Calculated properties

Within DFT (r2SCAN), Fe1 Ga5 Sc1 (P4/mmm) is found to have a net magnetic moment of 0.0 μB per atom.